Computed values

We ran r²SCAN+rVV10 on trigonal AlSiO3 (P-31m) and found that its net magnetization is 0.0 μ_B/atom.
When tetragonal MgZr3N4 (I4/mmm) is calculated with r²SCAN+rVV10, the net magnetization is 0.0 μ_B/atom.
We ran r2SCAN on FeCo3Ge (Cmcm) and found that its net magnetization is 1.5 μ_B/atom.
When monoclinic Sc8OsAu2 (C2/m) is calculated with r²SCANh, the net magnetization is 0.0 μ_B/atom.
When orthorhombic Th5GeS4 (Immm) is calculated with r2SCAN, the net magnetization is 0.0 μ_B/atom.
When PbGe3S4 (Pm) is calculated with r²SCAN+rVV10, the net magnetization is 0.0 μ_B/atom.
When Ruddlesden–Popper Sr4Ru3O10 (Cmce) is calculated with r2SCAN (remark: the magnetic order is undecided), the net magnetization is 0.4 μ_B/atom.
We ran r²SCAN+rVV10 on rhombohedral RbTaCl6 (R-3) and found that its net magnetization is 0.0 μ_B/atom.